Calculated properties

## wurtzite aluminum nitride, H–Ga defect pair (H(i)–Ga(Al)), charge 0, spin 1/2, about Cs symmetry, nucleus: N with 3 Al at 1.88 to 1.92 Å, 1 Ga at 1.95 Å and 1 H at 2.12 Å, 2.12 Å from the atom with the most spin, mean of 2 alike
HSE06 results
remark: this charge is never the stable one
¹⁴N principal hyperfine coupling constant (smallest in magnitude): 8.18 MHz
¹⁴N A-tensor eigenvalue of intermediate magnitude: 8.21 MHz
largest-magnitude principal value of the ¹⁴N hyperfine tensor: 18.5 MHz
core contribution to A_iso(¹⁴N): -3.06 MHz